Simulation summary

Ta5Mn [Cmmm] by LDA (remark: doubtful: it includes the strain energy of another functional's geometry) => energy of formation 0.01 eV per atom
Br₅CdCs₃ [I4/mcm, no. 140], Cd-site Ga, 1 out of 4 by r2SCAN => calculated widest gap near the Fermi level 2.043 eV, calculated gap between filled and empty levels 0.658 eV
Hf2Pt2S3Se5 [P3m1], Zr substituting for Hf (site 2 of 2), 1 in 8 by rVV10 => substitution energy -0.08 eV
BaSn₂Te₃ (010) surface [P1̄, no. 2], film 20.9 angstroms in thickness by SG4 => electron affinity 4.50 eV
YHfN2 [R-3m], (11-20) surface, 6.5 Å film by r²SCAN+SOC => work function 3.14 eV
Fe2Pt [I41/amd], (001) surface, 22.6 Å film by PBEsol => density of states within about 0.2 eV of the Fermi level 0.992 states/eV per atom, spin polarisation near the Fermi level -43.48 %, largest spin moment on one atom 2.918 μB
Dion–Jacobson layered perovskite CsNb₃O₁₀Sr₂, neutral O-site vacancy (5-fold site), 32-atom supercell by HSE06 => calculated gap between filled and empty levels 0.000 eV
2H-niobium disulphide [P6₃/mmc, no. 194], Nb-site Ir, 1 out of 8 by LDA (remark: doubtful: the cells may differ in a second way, such as a distortion that only some of them made, so their differences needn't come from the stated change) => density of states within about 0.4 eV of the Fermi level 0.404 states/eV per atom
WMo2Se4Te2, As substituting for Se (site 2 of 4) in a sheet, 1 in 12 by HSE06 (remark: doubtful) => work function 5.84 eV
lithium zinc phosphate (100) surface [I4̄, no. 82], film 9.5 angstroms in thickness by r2SCAN => surface energy 0.75 J/m²
3R-CuO₂Y, Y-site La, 1 out of 7 by HSE06 => calculated widest gap near the Fermi level 3.910 eV, calculated gap between filled and empty levels 3.910 eV [experimental value: undoped CuO2Y (phase not stated): optical gap 3.5 eV]
BeTlCl3 [C2/m], (110) surface, 13.5 Å film by HSE06 => ionization potential 7.68 eV
Pb₇S₃Se₃Te [Cm, no. 8], Pb-site Na (site 2 of 7), 1 out of 21 by HSE06 (remark: doubtful: it includes the strain energy of another functional's geometry) => substitution energy -0.45 eV
Ca4Ga2N [I41/amd], (101) surface, 9.3 Å film by PBEsol => work function 2.40 eV
BaS₃Sn (010) surface [Pnma, no. 62], film 7.9 angstroms in thickness by LDA => electron affinity 4.00 eV
AgCuP₆Si₄ [Cm, no. 8] by SOGGA => bulk modulus 103 GPa